* SnInAg2 (#13), superlattice with a 4 + 4 repeat: PET-OMat-S (machine-learned potential) atomic volume 22.2 Å³/atom
* SnCoCuMn2Ge (#156), superlattice with a 2 + 2 repeat: PET-OMat-S (machine-learned potential) formation enthalpy 0.00 eV atom⁻¹